Formula; System; Method; Bader charge on Sc for defect charge state q = 0 [e]
α-Bi2Se3; substitutional scandium on the bismuth site; r2SCAN+rVV10; 1.80
luzonite Ga0.75Al0.25As; substitutional scandium on the gallium site, ordered phase of the alloy; r2SCAN; 1.68